Simulation summary

Formula  Symmetry  Case  Theory  Result
Mg3Hf4Al6  P6/mmm  -  r2SCAN meta-GGA  calculated density 6.30 g/cm3; energy relative to the most stable decomposition products 166 meV atom⁻¹; energy of cohesion 4.22 eV atom⁻¹; density of states at the Fermi energy 0.47 per eV per atom
KNaCrCl4  P21  -  r2SCAN+rVV10  calculated density 2.49 g/cm3; energy of cohesion 3.46 eV atom⁻¹
NiCuAl  P-3m1  -  r2SCAN meta-GGA  bulk modulus 168 GPa
Sr2TiO3F2  P4/nmm  -  r2SCAN meta-GGA  calculated density 4.58 g/cm3; energy relative to the most stable decomposition products 75 meV atom⁻¹; energy of cohesion 5.99 eV atom⁻¹
BiGaO3  P4mm  no spin  r2SCAN meta-GGA  calculated density 8.47 g/cm3; energy of cohesion 4.40 eV atom⁻¹
Sc2FeB2  P4/nmm  -  r2SCAN meta-GGA  mean atomic volume 13.6 Å³/atom
SbP6Se3  P1  -  r2SCAN+D4  calculated band gap Eg 1.65 eV
B19 VPt  -  -  r2SCAN meta-GGA  net magnetization 0.00 μ_B/atom
Dy2CoCrO6  P21/c  -  r2SCAN meta-GGA  energy relative to the most stable decomposition products 0 meV atom⁻¹
KTlPb2S3  P21/m  -  a learned potential, which relaxed it where DFT didn't  MLFF-relaxed volume 28.21 Å³/atom; energy of formation from structural optimisation using only a machine-learning force field -0.612 eV atom⁻¹; energy above hull after MLIP-only relaxation 28 meV atom⁻¹
K2HAsO4  P21  -  r2SCAN meta-GGA  mean atomic volume 16.1 Å³/atom
OsGe  P213  no spin  r2SCAN meta-GGA  mean atomic volume 14.7 Å³/atom
Rb2CuSbBr6  Fm-3m  -  HSEsol  calculated Eg (direct) 2.38 eV; calculated band gap with SOC 1.04 eV; calculated density 4.45 g/cm3; energy relative to the most stable decomposition products 42 meV atom⁻¹
Si2H2S3  P-421c  -  r2SCAN+D4  formation energy per atom -0.51 eV atom⁻¹
LiZn2AlTe4  I-42m  -  r2SCAN+rVV10  energy relative to the most stable decomposition products 8 meV atom⁻¹
RhTaTe4  C2/m  -  r2SCAN+rVV10  formation energy per atom -0.47 eV atom⁻¹
ZnNi2O4  I41/amd  -  r2SCAN meta-GGA  mean atomic volume 9.8 Å³/atom
TiAuAl  P63/mmc  -  r2SCAN meta-GGA  bulk modulus 137 GPa
KAuO2  Pmmm  -  r2SCAN+rVV10  bulk modulus 62 GPa
K3Co3GeO8  P-4  -  r2SCAN+U  calculated density 3.44 g/cm3
cubic double perovskite Rb2NaBiF6  -  -  r2SCAN meta-GGA  shear modulus μ 19.3 GPa; E 50 GPa
V2ClF3  R-3m  -  r2SCAN meta-GGA  largest atom-resolved magnetic moment 2.26 μ_B; magnetisation μ0M 0.00 T; energy of the lowest non-ferromagnetic order relative to the ferromagnetic state -40 meV per magnetic atom
AlMoO2(OH)2  Fdd2  -  r2SCAN meta-GGA  formation energy per atom -1.92 eV atom⁻¹
PtS2Br6  P-1  -  HSE06 hybrid DFT  calculated Eg (direct) 2.35 eV